| Crystal | Symmetry | Case | Functional | Remark | Result |
|---|---|---|---|---|---|
| first transition state in the aqueous cleavage of the Si-H bond of SiH(SiH3)(OH)-H (a cluster model of silicon) by HF2⁻ | - | 3 further explicit waters, etchant at 1 mol/L, associative path; at this point: Si-F forms | B3LYP-D4/C-PCM | - | Si–H(leaving group) distance 1.511 Å; magnitude of the imaginary frequency ν‡ 92 cm^-1; forming Si–F bond distance 2.306 Å; angle θ between the incipient bond and the bond to the leaving group (LG) 180 ° |
| surface reaction CH3CH(CH3)OH(ad) → CH3CH(CH2)OH(ad) + H(ad) on ethylbenzene-modified Mo(110) (1.7 molecules nm⁻²) | - | 1.75 nm² cell, PhEt: ethylbenzene | harmonic transition-state theory on r²SCAN+rVV10//rev-vdW-DF2 | the same calculation in rev-vdW-DF2 missed its lab check on clean surfaces' barriers; the search may have missed a lower arrangement of the layer; any barrier to entering the layer is left out; may be too fast, as any rise to the separated fragments isn't counted | decadic logarithm of the reactive sticking coefficient at 300 °C in the absence of blocking by the layer -2.0 |
| amorphous oxide with a metal composition of In:Ga:Zn = 1:2:1 | - | O atom (of those within 4 Å) whose 1s level changes most at an O vacancy (charge +2) | HSE06 on r²SCAN geometries | such values missed their lab check; a learned potential made the glass; some sites aren't minima in HSE06; some sites include a lasting rearrangement of the glass | mean magnitude of the nuclear quadrupole coupling constant C_Q of ¹⁷O over the 3 sites bonded to 3 Ga 5.95 MHz; average absolute ¹⁷O quadrupole coupling constant C_Q for the 3 sites where O is bonded to 2 In and 1 Ga 5.25 MHz; average absolute ¹⁷O quadrupole coupling constant C_Q for the 3 sites where O is bonded to 1 In and 2 Ga 5.30 MHz; average absolute quadrupolar coupling constant C_Q of O-17, 4 sites bonded to 1 In, 2 Ga and 1 Zn 3.55 MHz |
| Al7BN8 | Cm | Mn on Al's site, an ordered alloy, on the 4b site with 4 N neighbours at a mean 1.90 Å | HSE06 | this method missed its lab check on levels | no-phonon line energy for electron trapping by the defect in charge state 0 2.83 eV; structural relaxation energy after a defect of charge 0 captures an electron 0.88 eV; average phonon energy for electron capture in charge state 0 88 meV; S (Huang–Rhys, lower bound) for e⁻ capture at q = 0 9.9; classical barrier height E_b for radiationless electron capture at defect charge 0 1.09 eV; emission maximum assuming radiative electron capture by a center of charge 0 1.95 eV |